DFT results

Formula & Symmetry & System & Theory & On-site force constant (stiffest axis, with all other atoms held) [eV/Å²] & On-site force constant (middle axis, with all other atoms held) [eV/Å²] & On-site force constant (softest axis, with all other atoms held) [eV/Å²] \\
\hline
diamond cubic Si & Fd-3m & Ge on Si's site next to interstitial O, charge 0, C1 but nearly Cs symmetry, atom: the defect's O, with 2 Si as neighbours & r2SCAN & 63.5 & 1.64 & 0.90 \\